Computed values

| Crystal | Space group | System | Method | Result | lab value |
|---|---|---|---|---|---|
| Rb2BeCl4 | P2_1/m | - | DFT-PBE | calculated density 2.43 g/cc; ΔE vs. competing phases -71 meV atom⁻¹; cohesive energy 3.41 eV atom⁻¹ | - |
| rhombohedral LaNiO3 | - | - | DFT-r2SCAN | calculated density 7.24 g/cc; ΔE vs. competing phases -74 meV atom⁻¹; cohesive energy 5.91 eV atom⁻¹; density of states at the Fermi level 0.12 per eV per atom | density = 7.212 g/cm³ (perovskite, from unit-cell volume) |
| YTiGe | I4/mmm | - | DFT-r2SCAN | calculated density 5.47 g/cc; ΔE vs. competing phases -50 meV atom⁻¹; cohesive energy 5.04 eV atom⁻¹; density of states at the Fermi level 0.45 per eV per atom | - |
| ScBeAl | P-62m | spin-unpolarized | DFT-r2SCAN | calculated density 2.77 g/cc; cohesive energy 4.05 eV atom⁻¹; density of states at the Fermi level 0.27 per eV per atom | - |
| CeHg3Cd2Zn | Fmm2 | - | DFT-PBE | calculated density 10.46 g/cc; ΔE vs. competing phases 74 meV atom⁻¹; cohesive energy 1.22 eV atom⁻¹; density of states at the Fermi level 1.15 per eV per atom | - |
| Mg12Ni2Sn3 | I4/mmm | - | DFT-r2SCAN | calculated density 3.60 g/cc; ΔE vs. competing phases 59 meV atom⁻¹; cohesive energy 2.45 eV atom⁻¹; density of states at the Fermi level 0.34 per eV per atom | - |
| LiV2F6 | P4_2nm | - | PBE+U | calculated density 3.46 g/cc | - |
| Hg2CoTaO6 | R-3 | - | DFT-r2SCAN | calculated density 10.94 g/cc; ΔE vs. competing phases 125 meV atom⁻¹; cohesive energy 4.54 eV atom⁻¹ | - |
| Rh2VSb | I4/mmm | - | DFT-PBE | calculated density 10.16 g/cc; cohesive energy 5.24 eV atom⁻¹; density of states at the Fermi level 0.63 per eV per atom | - |
| CsTe2O6 | R-3m | - | DFT-r2SCAN | calculated density 5.66 g/cc; ΔE vs. competing phases -98 meV atom⁻¹; cohesive energy 3.76 eV atom⁻¹ | - |
| Li4GdAs2 | R-3m | - | r²SCAN+rVV10 | calculated density 4.66 g/cc; ΔE vs. competing phases 22 meV atom⁻¹; cohesive energy 3.37 eV atom⁻¹; density of states at the Fermi level 0.18 per eV per atom | - |
| LiHS | Cmc2_1 | - | DFT-r2SCAN | calculated density 1.45 g/cc; cohesive energy 3.09 eV atom⁻¹ | LiHS (P42/mmc): density = 1.38 g/cm³ |